DFT results

Si-terminated TaSi2(10-12) slab with Ag substituted at one Si site 1.9 Å below the surface by rev-vdW-DF2 => height of Ag above the clean surface's top atoms -1.91 Å, displacement of Ag from the lattice site 0.09 Å, distance from Ag to the nearest Si 2.59 Å, distance from Ag to the nearest Ta 2.70 Å, Bader charge of Ag -0.60 e, largest displacement of a host atom 0.21 Å
W(110) with one W atom 4.4 Å below the surface replaced by Ag by rev-vdW-DF2 => height of Ag above the clean surface's top atoms -4.43 Å, displacement of Ag from the lattice site 0.01 Å, distance from Ag to the nearest W 2.78 Å, Bader charge of Ag -0.50 e, largest displacement of a host atom 0.04 Å